Computed values

Crystal & Space group & Case & Method & Remark & Result \\
\hline
monoclinic hafnium oxide & P2$_{1}$/c, no. 14 & Ti substituting for Hf (Ti$_{\mathrm{Hf}}$), M$_{tot}$ = 0 μ_B at q = 0, M$_{tot}$ = 1 μ_B at q = -1 & HSE06 & such barriers missed their lab check, and real ones can be far lower & electron capture barrier E$_{b}$ (classical, CCD, initial charge state q = 0) 0.21 eV; Marcus-theory energy barrier to electron capture, initial charge 0 0.22 eV \\
4H-silicon carbide & P6$_{3}$mc, no. 186 & Cd substituting for Si (Cd$_{\mathrm{Si}}$), at the h site of Si, total magnetic moment 2 μ_B for q = 0 and 1 μ_B for q = -1 & DD-r²SCAN & from an extrapolated curve; such barriers missed their lab check, and real ones can be far lower & classical thermal barrier for hole capture from the 1D configuration-coordinate model, starting charge state -1 0.63 eV \\
gallium phosphide & - & Au substituting for Ga (Au$_{\mathrm{Ga}}$), M$_{tot}$ = 2 μ_B at q = 0, M$_{tot}$ = 1 μ_B at q = -1 & HSE06 & the spin is unsure; from an extrapolated curve; such barriers missed their lab check, and real ones can be far lower & classical thermal barrier for hole capture from the 1D configuration-coordinate model, starting charge state -1 0.32 eV \\
silicon & - & In at a substitutional site (In$_{\mathrm{Si}}$), M$_{tot}$ = 1 μ_B at q = 0, M$_{tot}$ = 0 μ_B at q = -1 & HISS & such barriers missed their lab check, and real ones can be far lower & electron capture barrier E$_{b}$ (classical, CCD, initial charge state q = 0) 1.33 eV \\
gallium nitride & - & Ge substituting for N (Ge$_{\mathrm{N}}$), spin-polarized, total moment 1 μB at charge state +4 and 2 μB at charge state +3, not the lowest-energy structure but a metastable one at charge state +4 & HSE06 & it has rearranged away from the named sites; one charge is never the lowest (negative U); the same atoms are lower as another defect; the spin is unsure; a lower electronic state was found; one vibration describes it poorly; from an extrapolated curve; such barriers missed their lab check, and real ones can be far lower & electron capture barrier E$_{b}$ (classical, CCD, initial charge state q = +4) 0.53 eV \\
monoclinic zirconia & P2$_{1}$/c, no. 14 & In substituting for Zr (In$_{\mathrm{Zr}}$), M$_{tot}$ = 1 μ_B at q = 0, M$_{tot}$ = 0 μ_B at q = -1 & HISS & the same atoms are lower as another defect; the host also self-traps holes; from an extrapolated curve; such barriers missed their lab check, and real ones can be far lower & classical thermal barrier for hole capture from the 1D configuration-coordinate model, starting charge state -1 0.01 eV; hole capture barrier from Marcus theory (initial charge state -1) 0.02 eV \\
beta-Si3N4 & P63/m & Mg on Si's site next to a vacancy of N, on the N site with 3 Si neighbours at a mean 1.73 Å, net spin 1 μB at charge 0 and 0 μB at charge -1 & HSE06 & one charge is never the lowest (negative U); the carrier changes its orbital on the way; such barriers missed their lab check, and real ones can be far lower & electron capture barrier E$_{b}$ (classical, CCD, initial charge state q = 0) 1.85 eV \\
diamond-cubic Ge & Fd-3m & Hg on Ge's site, net spin 2 μB at charge 0 and 1 μB at charge -1 & HISS & the spin is unsure; a real capture probably passes through an excited state; the carrier changes its orbital on the way; from an extrapolated curve; such barriers missed their lab check, and real ones can be far lower & classical thermal barrier for hole capture from the 1D configuration-coordinate model, starting charge state -1 0.04 eV \\
β-gallium oxide & C2/m, no. 12 & C substituting for O (C$_{\mathrm{O}}$), O site type: 3 × Ga at mean 1.87 Å, spin polarization 0 μB at q = +2 and 1 μB at q = +1, metastable minimum used for q = +2 & HISS & one charge is never the lowest (negative U); a lower electronic state was found; the host also self-traps holes; such barriers missed their lab check, and real ones can be far lower & classical thermal barrier for hole capture from the 1D configuration-coordinate model, starting charge state +1 0.04 eV; hole capture barrier from Marcus theory (initial charge state +1) 0.02 eV \\
α-quartz silica & - & Sn substituting for Si (Sn$_{\mathrm{Si}}$), M$_{tot}$ = 0 μ_B at q = 0, M$_{tot}$ = 1 μ_B at q = -1 & HSE06 & the same atoms are lower as another defect; one vibration describes it poorly; such barriers missed their lab check, and real ones can be far lower & electron capture barrier E$_{b}$ (classical, CCD, initial charge state q = 0) 0.00 eV; Marcus-theory energy barrier to electron capture, initial charge 0 0.01 eV \\
alpha-alumina & R$\bar{3}$c, no. 167 & O interstitial (O$_{\mathrm{i}}$), M$_{tot}$ = 1 μ_B at q = -1, M$_{tot}$ = 0 μ_B at q = -2 & DD-r²SCAN & one charge is never the lowest (negative U); such barriers missed their lab check, and real ones can be far lower & electron capture barrier E$_{b}$ (classical, CCD, initial charge state q = -1) 0.48 eV; Marcus-theory energy barrier to electron capture, initial charge -1 0.37 eV; hole capture barrier from Marcus theory (initial charge state -2) 0.23 eV \\
IGZO & P2/m, no. 10 & W substituting for Ga (W$_{\mathrm{Ga}}$), cation-ordered structure, total magnetic moment 0 μB for q = +3 and 1 μB for q = +2 & DD-r²SCAN & from an extrapolated curve; such barriers missed their lab check, and real ones can be far lower & electron capture barrier E$_{b}$ (classical, CCD, initial charge state q = +3) 0.02 eV \\
bixbyite indium oxide & - & O vacancy adjacent to an O vacancy (V$_{\mathrm{O}}$–V$_{\mathrm{O}}$), spin-polarized, total moment 1 μB at charge state +3 and 0 μB at charge state +2, not the lowest-energy structure but a metastable one at charge state +3 & r²SCAN & one charge is never the lowest (negative U); the pair isn't bound at some charges; the host also self-traps holes; such barriers missed their lab check, and real ones can be far lower & classical thermal barrier for hole capture from the 1D configuration-coordinate model, starting charge state +2 0.00 eV; hole capture barrier from Marcus theory (initial charge state +2) 0.00 eV \\
zinc-blende SiGe & - & Pt substituting for Si (Pt$_{\mathrm{Si}}$), chemically ordered alloy, total spin moment of 1 μ_B in the -1 charge state and 0 μ_B in the -2 charge state & r²SCAN & the same atoms are lower as another defect; the spin is unsure; one charge would lose its carrier to a band; the carrier changes its orbital on the way; from an extrapolated curve; such barriers missed their lab check, and real ones can be far lower & electron capture barrier E$_{b}$ (classical, CCD, initial charge state q = -1) 0.13 eV; classical thermal barrier for hole capture from the 1D configuration-coordinate model, starting charge state -2 1.55 eV \\